formula; space group; system; method; remark; result
H at an interstitial site near the interface between (001)-oriented silicon and its SiO2 overlayer in model 3; -; 0.5 Å into the amorphous SiO2 from interface 1, bonded to 1 Si at charge +1, bonded to 1 Si at charge -1, Fermi level at the VBM of Si, against H2 molecules; HISS; "one site in one model; not checked against measurements"; "formation energy (charge +1) -0.66 eV; formation energy (charge -1) 2.48 eV"
AlN(10-10) from a bare start, with 1.1 N per nm² substituted, each by 3 F; -; 0.93 nm² surface cell; r2SCAN+rVV10; -; shift of the vacuum level from the unmodified surface (against the potential deep in the slab) 1.21 eV
tetragonal (P42/nmc) phase of HfO2 doped with Lu on 6.25% of cation sites, with 1.56% of the O sites vacant for charge compensation; -; fully relaxed Hf30Lu2O63 supercell, one special quasi-random structure; r²SCAN; "not checked against measurements; the tetragonal cell is distorted, and is tetragonal only on average"; mean optical permittivity 4.66
CuAl2; I4/mcm; free-standing 0.57 nm thick (110) film, 5 atomic layers, both faces Al-terminated and cut 1.35 Å above the next Al layer; PBEsol on rescaled r2SCAN geometries; this method missed its lab check on elements' work functions; work function 4.42 eV
amorphous InGaZnO4 (cooled at 270 K/ps); -; "In atom (neighbours O at 2.05, 2.09, 2.11, 2.13 and 2.16 Å; nearest metal Zn at 3.07 Å; 2.3 Å from the defect) at an O vacancy (charge +2; the missing O was bonded to 3 In and 1 Ga; nearest metals In at 2.2 Å, In at 2.3 Å, Ga at 2.3 Å, In at 2.7 Å and In at 3.4 Å)"; r2SCAN ΔSCF; "not checked against measurements; a learned potential made the glass; the structure isn't a minimum in HSE06; without the cell's charged background, about 0.2 eV higher per unit of positive charge"; core-level In 3d binding-energy shift (relative to its element's mean in the defect-free film) 0.19 eV
Si2N2O on Si(001); -; Si dangling bond (backed by three Si, a centre of the Pb family) near the interface, 0.8 Å into the Si from interface 1, total charge 0, reaction: Si• + H2 → Si-H + H; r2SCAN+rVV10; "one path at one site in one model; the released atom ends up bonded, not free; an end point may not be fully relaxed; more than one step, with one saddle converged; the path dips below its start; the same calculation in HSE06 missed its lab check"; forward barrier 0.94 eV
a-HfO2 with an OH site density of 6.7 sites/nm²; -; reaction SiH3Me → SiH2Me* + H* (SiH3Me = methylsilane), surface cell area 1.19 nm², p = 10 Pa; transition-state theory on rev-vdW-DF2//r2SCAN+rVV10; "this method missed its lab check on sticking probabilities; one patch of a glass that a learned potential made; with estimated vibrations"; log10 of the rate constant of the reaction from the adsorbed state in s⁻¹ (250 °C) 2.7
interstitial Na in amorphous La2O3; -; charge state +1, ground-state site in each structural model, averaged over models; r²SCAN; a learned potential made the glass; "Bader charge of Na 0.85 e; net spin moment 0 μB"